First-principles data

Crystal, Case, Theory, Remark, Result
a-HfO2 slab with 6.7 surface OH per nm², "reaction O-H* + Hf(NEtMe)4 → O-Hf(NEtMe)3* + HNEtMe (Hf(NEtMe)4 = tetrakis(ethylmethylamido)hafnium), lateral cell area: 1.19 nm²", rev-vdW-DF2//r²SCAN+rVV10, r2SCAN+rVV10 missed its lab check on barriers; one patch of a glass that a learned potential made, ΔE‡ relative to the separated reactants -1.76 eV
bare W(110) slab, "reaction WF6 → WF5* + F* at a full inhibitor layer of bis(dimethylamino)dimethylsilane (bound by SiMe2(NMe2)2 → SiC4H12N* + C2H6N*; 1.3 per nm²), less one molecule per cell,, lateral cell area: 1.48 nm²", rev-vdW-DF2//r²SCAN+rVV10, not checked against measurements, "ΔE‡ relative to the separated reactants -1.93 eV; surface reaction barrier starting from the adsorbed state 0.42 eV; E_TS(inhibited) − E_TS(uninhibited), each at its best site -0.36 eV"
NH-functionalized TiN(111) with all sites of the next N plane taken by NH, "MoF6 adsorbed, lateral cell area: 0.93 nm²", r²SCAN+rVV10, crowded by its periodic images; the adsorbed molecule is an ion, "Δμ per cell on adsorption (positive for positive end outward) -1.65 e Å; ΔWF upon adsorption 3.21 eV; zero-point energy (ZPE) contribution to the adsorption energy -0.02 eV; ΔS_ads (harmonic, 250 °C, 1 bar) -135 J/(mol K)"
bare Ru(0001), "reaction C2H5S* + H2O → C2H6S + OH* at a full inhibitor layer of diethyl sulfide (bound by Et2S → C2H5S* + C2H5*; 2.5 per nm²), 1.57 nm² cell", r²SCAN+rVV10, the reference surface relaxed to a lower form, H–S separation at the saddle point for the bond that forms 1.39 Å; d_TS(O–H) of the bond cleaved in the reaction 1.81 Å; S-Ru interatomic distance at the TS geometry (min. of 3 bonds broken in the reaction) 2.30 Å; longest of the 3 scissile S–Ru bond lengths in the TS geometry 2.97 Å; lower limit on the imaginary-mode wavenumber at the TS 107 cm-1; zero-point correction to the activation energy measured from the separated reactants 0.02 eV
"dehydrated a-SiO2 (1.4 free OH nm⁻², strained and exposed Si)", "reaction [C6H5N]H* + Hf(NMe2)4 → [C6H5N]Hf(NMe2)3* + HNMe2 (Hf(NMe2)4 = tetrakis(dimethylamido)hafnium) at a full inhibitor layer of aniline (bound by aniline → C6H6N* + H*; 1.4 per nm²), lateral cell area: 1.45 nm²", r²SCAN+rVV10, an unconfirmed saddle; one patch of a glass that a learned potential made; the slab has a lower form, partial charge of the reacting H atom at the transition state from Bader analysis 0.41 e; partial charge of the reacting Hf atom at the transition state from Bader analysis 2.42 e